Computed values

According to r2SCAN on HSE06 geometries, Sn on Hf's site next to W on Hf's site in monoclinic HfO2 in P21/c (charge -1, spin 1/2, about C1 symmetry, nucleus: O with 1 W at 2.12 Å, 2 Hf at 2.14 to 2.21 Å and 1 Sn at 2.38 Å, 2.12 Å from the atom with the most spin) (remark: this charge is never the stable one; may be spin-contaminated; in a test radical the isotropic part was over 25% off the all-electron value) has an isotropic ¹⁷O hyperfine coupling a of 46.0 MHz and an axial ¹⁷O hyperfine coupling b (A∥ = a + 2b) of 8.34 MHz. At the ωB97M-V/SMD//B3LYP-D4 level, the reaction of the H2PO4⁻ anion with Zr(OH)3–OZr(OH)3 (model compound for ZrO2) that cleaves the Zr–O linkage in water (3 additional explicit water molecules, 1 M etchant, pathway in which the metal first binds the incoming group) (remark: this method missed its lab check; the metal has fewer neighbors than in many solids, so may react far more easily than its film; the metal may hold too few waters; ωB97M-V's barriers on metals are below measured ones; forms with a further bridge, which can be much lower, were left out) shows a gas-phase electronic part of the Gibbs energy barrier at 25 °C of 25.5 kJ/mol, a continuum solvation part of the Gibbs energy barrier at 25 °C of 32.2 kJ/mol, a zero-point part of the Gibbs energy barrier at 25 °C of -8.7 kJ/mol, a thermal enthalpy part of the Gibbs energy barrier at 25 °C of 0.3 kJ/mol and an entropic (-TΔS) part of the Gibbs energy barrier at 25 °C of -3.1 kJ/mol.